HSE06 predicts that As incorporated on the N sublattice in beta-silicon nitride (P6_3/m, #176) (charge -3, spin 1/2, on the N site with 3 Si at a mean 1.74 Å, about C1 symmetry, nucleus: Si with 3 N at 1.86 to 1.88 Å, 2.67 Å from the atom with the most spin) (remark: this charge is never the stable one) has a net spin on the atom (in its Voronoi cell) of 0.114 electrons, a net s spin on the atom (in its PAW sphere) of -0.003 electrons, a net p spin on the atom (in its PAW sphere) of 0.026 electrons and a net d spin on the atom (in its PAW sphere) of 0.019 electrons.

PBEsol on HSE06 geometries gives a W interstitial in m-hafnium oxide (charge +1, spin 1/2, about C1 symmetry, nucleus: Hf with 7 O at 2.10 to 2.26 Å and 1 W at 2.84 Å, 2.84 Å from the atom with the most spin) a net spin on the atom (in its Voronoi cell) of 0.015 electrons.

HSE06 predicts that Ta at a substitutional site in silicon (charge 0, spin 1/2, about D2d symmetry, nucleus: Ta with 4 Si at 2.51 Å, part of the defect and with the most spin) has a net spin on the atom (in its Voronoi cell) of 0.726 electrons, a net s spin on the atom (in its PAW sphere) of 0.138 electrons, a net p spin on the atom (in its PAW sphere) of -0.001 electrons, a net d spin on the atom (in its PAW sphere) of 0.555 electrons and a net f spin on the atom (in its PAW sphere) of -0.001 electrons.

r²SCAN on HSE06 geometries gives a Fe interstitial in 4H-silicon carbide (P6_3mc, #186) (4H polytype, charge 0, spin 1, about C3v symmetry, nucleus: Fe with 4 C at 1.83 to 2.05 Å and 6 Si at 2.21 to 2.33 Å, part of the defect and with the most spin) a net spin on the atom (in its Voronoi cell) of 1.504 electrons.

PBEsol on HSE06 geometries gives a native O interstitial in low quartz (silica) (charge +1, spin 1/2, about C1 symmetry, nucleus: Si with 4 O at 1.58 to 1.77 Å, 2.65 Å from the atom with the most spin) a net spin on the atom (in its Voronoi cell) of -0.003 electrons.

HSE06 gives B incorporated on the Si sublattice in hafnium silicate (I4_1/amd, #141) (charge +1, spin 1, about C2v symmetry, nucleus: Hf with 8 O at 2.05 to 2.32 Å, 2.32 Å from the atom with the most spin, mean of 2 alike) (remark: a lower, rearranged state exists) a net spin on the atom (in its Voronoi cell) of -0.007 electrons, a net p spin on the atom (in its PAW sphere) of -0.001 electrons and a net d spin on the atom (in its PAW sphere) of -0.006 electrons.

r²SCAN on HSE06 geometries gives C incorporated on the O sublattice in monoclinic zirconia (charge +1, spin 1/2, on the O site with 3 Zr at a mean 2.09 Å, about C1 symmetry, nucleus: O with 4 Zr at 2.12 to 2.30 Å, 2.6 Å from the atom with the most spin) (remark: this charge is never the stable one) a net spin on the atom (in its Voronoi cell) of 0.024 electrons.